Calculated properties

crystal  symmetry  theory  highest polar longitudinal frequency [cm-1]
monoclinic LaTaO₄  -  DFT (r2SCAN)  839
MgSb2Se4  C2/m  r2SCAN and r2SCAN+rVV10  279